According to r2SCAN, ZrNiCuAl (space group P3̄m1) has a heat of formation of -0.53 eV per atom.
At the PBEsol level, HfWGeSi3 (space group P4mm) shows a ρλ perpendicular to the c-axis of 12.85 10⁻¹⁶ Ω m², a bulk resistivity × MFP, c direction of 30.17 10⁻¹⁶ Ω m², a VRH Poisson's ratio of 0.187, a polycrystalline P-wave velocity of 6.087 km s⁻¹, a vt (polycrystal) of 3.775 km s⁻¹ and a Debye characteristic temperature from elastic data of 503.9 K.
According to PBEsol+U, Be5STe4 (space group R3m) has a directionally averaged hole effective mass (harmonic mean) of 0.310 m_e.
According to r2SCAN+D3(BJ)-ATM, Na2YBiO4 (space group P2/m) has a heat of formation of -2.26 eV per atom.
According to PBEsol, ZrCu₂Ni₂Ga (space group Imm2) (remark: without LO-TO splitting) has an ω_max(Γ) of 375 1/cm.
At the LDA level, SrCd₃S₄ (space group P4/mmm) shows a heat of formation of -0.98 eV per atom.
At the PET-OMat-S+D3(BJ) (machine-learned potential) level, InAlP2 (space group R3m) (+2% biaxial strain in the (11-20) plane) shows an elastic strain energy of 8.646 meV/atom and a mean in-plane normal stress in the tension-positive convention of 2.968 GPa.
According to PBEsol, Ti3AlC (space group Pm-3m) has an electronic density of states near the Fermi level (within about 0.4 eV) of 0.655 states/eV per atom.
According to r2SCAN, BiGaF6 (space group R-3) (-1% biaxial strain in the (11-20) plane) (remark: without LO-TO splitting) has an ω_max(Γ) of 583 1/cm.
At the r2SCAN level, LaLu₃N₂Se₂F₂ (space group Cm) (-0.5% biaxial strain parallel to (010)) shows an elastic strain energy of 0.423 meV/atom and a mean in-plane normal stress in the tension-positive convention of -0.721 GPa.
At the LDA level, scheelite-type yttrium arsenate shows a static dielectric constant κ of 12.7.
According to HISS, BaLaPd₂Sb₂ (space group P3̄m1) has an electronic density of states near the Fermi level (within about 0.2 eV) of 0.241 states/eV per atom.
According to r2SCAN, Y₂InAlN₄ (space group P3m1) has a ρ of 4.992 g/cm³, a mean nearest-neighbour distance of 2.088 angstrom, a lattice constant a of 3.607 angstrom, a lattice parameter c of 11.09 angstrom and a mean distance d_avg of the 4 nearest atoms from the Y site of 2.221 angstrom.
According to PBEsol, MgZnGa4O8 (space group F-43m) has a CBM effective mass of 0.25 m_e.
According to r2SCAN, Li₄BaSb₂ (space group R3̄m) has a cell volume per atom of 24.9 A^3/atom.
At the HISS level, ordered Sn₀.₈Ge₀.₂Te (space group I4) (+3.38% [100]/[001] shear strain) shows a calculated direct gap Eg,dir of 0.545 eV, an elastic strain energy of -4.746 meV/atom and a σ_shear of -0.119 GPa.
According to PET-OMat-S (machine-learned potential), LaSc₂S₃ (space group P3̄m1) has an elastic stiffness coefficient c44 of 70.12 GPa, a VRH Poisson's ratio of 0.285, a polycrystalline P-wave velocity of 5.778 km s⁻¹, a vt (polycrystal) of 3.166 km s⁻¹ and a Debye characteristic temperature from elastic data of 386.3 K.
At the r2SCAN level, RbMg₄P₂As (space group P4/mmm) (+2.4% uniaxial strain parallel to [100]) shows a cell volume per atom of 25.5 A^3/atom.
At the PBEsol level, Pb₄SSeTe₂ (space group R3m) shows a directionally averaged hole effective mass (harmonic mean) of 0.580 m_e.
At the PBEsol level, Si₂S₃O (space group C2) shows a bulk modulus B of 29 GPa.
At the PET-OMAD-S (machine-learned potential) level, InGa₃As₂N₂ (space group Pm) shows an arithmetic mean of the Voigt and Reuss shear moduli of 39.73 GPa, a polycrystalline Young's modulus (Hill) of 104.6 GPa, a maximum zone-centre vibrational frequency of the computational cell of 535.1 1/cm, an enthalpy of mixing ΔH_mix from the Pm end members InGa₃As₄ and InGa₃N₄ of 199.4 meV/atom, a VRH Poisson's ratio of 0.316 and an empirically estimated Vickers hardness of 5.999 GPa.
According to MACE-MPA-0 (machine-learned potential), K₃Ta₂AsO₉ (space group P3̄m1) has an arithmetic mean of the Voigt and Reuss shear moduli of 116.5 GPa, a polycrystalline Young's modulus (Hill) of 283.4 GPa, an elastic stiffness coefficient c11 of 320.5 GPa, an elastic stiffness coefficient c12 of 87.68 GPa, an elastic stiffness coefficient c13 of 92.73 GPa and an elastic stiffness coefficient c33 of 309.9 GPa.
At the PBEsol+DMFT level, Zr2V2CN3 (space group Cmmm) shows a calculated bandgap energy of 0.00 eV.
According to PBEsol, InGaAlAs₃ (space group Pmm2) (remark: without LO-TO splitting) has an ω_max(Γ) of 359 1/cm.